Computed values

Q: What does LAK with a full core hole on r²SCAN geometries give for a hydroxyl's O at interstitial H (charge +1) in amorphous InGaZnO4 (remark: such values missed their lab check; a learned potential made the glass; some sites aren't minima in HSE06; some sites include a lasting rearrangement of the glass)?
A: The mean O K-edge absorption onset over 66 sites (cross-section threshold 0.25 Mb, 1 eV broadening, calibrated to the measured ZnO peak) is 533.59 eV, the lowest O K-edge XAS onset energy among 66 sites (at a cross section of 0.25 Mb, broadened by 1 eV, aligned to the experimental ZnO peak) is 532.44 eV, the max E_onset of the O K edge (66 sites, σ_abs = 0.25 Mb, broadening 1 eV, aligned to exp. ZnO peak) is 534.47 eV and the 1σ(E_onset) for O K-edge absorption over 66 sites is 0.39 eV.

Q: What does r²SCAN with half a core hole give for an O atom (neighbours Ga at 1.78 Å (which has 4 O), Ga at 1.85 Å (5 O), Ga at 2.03 Å (5 O)) in amorphous ternary oxide containing indium and gallium in a mole ratio of 1 to 5 (pristine structure from quench run 3, 1 eV line broadening, absolute energy scale set by the measured peak of ZnO) (remark: such values missed their lab check; a learned potential made the glass)?
A: The rising-edge energy at 0.25 Mb in the O K-edge absorption spectrum is 532.85 eV, the center of mass of the O K-edge XAS spectrum between 528 and 548 eV is 539.44 eV, the O K-edge XANES peak energy (peak 1 of 4) is 535.2 eV, the O K-edge absorption peak energy (2nd of 4 peaks) is 537.5 eV, the O K-edge absorption peak energy (3rd of 4 peaks) is 540.9 eV and the O K-edge XAS peak position (4th of 4 peaks) is 544.9 eV.

Task: estimate the r²SCAN with half a core hole result for an O atom (neighbours Ga at 1.81 Å (which has 4 O), Zn at 1.89 Å (4 O), In at 2.17 Å (5 O)) in a-In–Ga–Zn–O with cation ratio In:Ga:Zn = 1:3:2 (pristine structure from quench run 7, 1 eV line broadening, absolute energy scale set by the measured peak of ZnO) (remark: such values missed their lab check; a learned potential made the glass).
Answer: rising-edge energy at 0.25 Mb in the O K-edge absorption spectrum 531.85 eV, center of mass of the O K-edge XAS spectrum between 528 and 548 eV 538.83 eV and O K-edge absorption peak energy (single peak) 537.4 eV

Q: What does r²SCAN with half a core hole give for an O atom (neighbours Zn at 1.90 Å (which has 4 O), In at 2.18 Å (5 O), In at 2.22 Å (6 O), In at 2.40 Å (6 O)) in amorphous ternary oxide containing indium and zinc in a mole ratio of 2 to 1 (pristine structure from quench run 7, 1 eV line broadening, absolute energy scale set by the measured peak of ZnO) (remark: such values missed their lab check; a learned potential made the glass)?
A: The rising-edge energy at 0.25 Mb in the O K-edge absorption spectrum is 531.47 eV, the center of mass of the O K-edge XAS spectrum between 528 and 548 eV is 538.25 eV, the O K-edge XANES peak energy (peak 1 of 4) is 533.5 eV, the O K-edge absorption peak energy (2nd of 4 peaks) is 536.8 eV, the O K-edge absorption peak energy (3rd of 4 peaks) is 544.2 eV and the O K-edge XAS peak position (4th of 4 peaks) is 546.6 eV.